First-principles data

Li2CaMgAl2N4 (Pc) by DD-r2SCANH → excess of the smallest direct bandgap over the fundamental bandgap at the DD-r2SCANH level 0.00 eV
Mg63Zn8GeN48 (Cm) by r2SCAN meta-GGA → heat of formation -0.8 eV per atom
CaGe (Cmcm) by r2SCAN meta-GGA → surface energy of the most stable facet and termination 0.53 J/m^2, Φ (lowest-energy face, lowest-energy termination) 2.00 eV
C14 MoBe2, (11-22) facet by r2SCAN meta-GGA → surface energy per unit area 3.3 J/m^2
Zn2I3Br (Cmc21) by HSE06 hybrid DFT → heat of formation -0.8 eV per atom
Al8Cr3Te16 (P-3m1) by r2SCAN+rVV10 → crystallographic density Dx 4.89 g/cm³, formation energy with respect to competing phases 31 meV atom⁻¹, atomization energy per atom 3.49 eV per atom, N(EF) 0.17 per eV per atom
Cd2ScTaO6 (P21/c) by r2SCAN meta-GGA → crystallographic density Dx 7.59 g/cm³, formation energy with respect to competing phases -4 meV atom⁻¹, atomization energy per atom 5.71 eV per atom
TaVCo (Amm2) by r2SCAN meta-GGA → heat of formation -0.2 eV per atom
CuZn23O24 (C2/m) by r2SCANh (remark: the magnetic order is undecided) → net magnetic moment μ 0.0 μ_B/atom
NaLi4CuCo3Si3O12 (Pc) by r2SCAN+U → maximum local moment m_max 2.52 Bohr magnetons, magnetization 0.00 T, FM stabilisation energy against the most favourable competing order -3 meV per magnetic atom
CuS4O13 (P21/c) by r2SCAN+U+rVV10 → crystallographic density Dx 2.83 g/cm³, formation energy with respect to competing phases 8 meV atom⁻¹
B2 MgTl, (211) facet by r2SCAN meta-GGA → surface energy per unit area 0.5 J/m^2
KIn(CO3)(OH)2 (Cmcm) by r2SCAN+rVV10 → atomic volume 12 Å3/atom
SrLaSc3RuSn2 (P4/mmm) by r2SCAN meta-GGA → net magnetic moment μ 0.1 μ_B/atom
NiGe2F6 (Pa-3) by r2SCAN+U → net magnetic moment μ 0.0 μ_B/atom
ZrZnIn (P63/mmc) by r2SCAN meta-GGA → net magnetic moment μ 0.0 μ_B/atom
Ni4TlPb4Bi8 (Pm) by r2SCAN meta-GGA → crystallographic density Dx 9.66 g/cm³, formation energy with respect to competing phases 34 meV atom⁻¹, atomization energy per atom 2.95 eV per atom, N(EF) 0.36 per eV per atom
HgGaO2 (C2/m) by r2SCANh → calculated smallest valence-to-conduction band separation at the same k-point 1.65 eV, calculated E_gap with SO coupling 0.42 eV, crystallographic density Dx 9.31 g/cm³, formation energy with respect to competing phases 24 meV atom⁻¹
CaMgW2N4 (P-3m1) by HSE06 hybrid DFT → calculated smallest valence-to-conduction band separation at the same k-point 1.95 eV, calculated E_gap with SO coupling 1.11 eV
Mg6IrV11O36 (Cm), (201) facet by r2SCAN meta-GGA → surface energy per unit area 0.7 J/m^2
Rb2ZnO2 (Ibam) by r2SCAN meta-GGA → net magnetic moment μ 0.0 μ_B/atom
Na3Nb4O8 (P-6m2) by r2SCAN meta-GGA → heat of formation -2.5 eV per atom
FeNi11Al4 (I4/mmm) by r2SCAN meta-GGA → net magnetic moment μ 0.4 μ_B/atom
Sc15As8 (P-4m2) by r2SCAN meta-GGA → heat of formation -1.1 eV per atom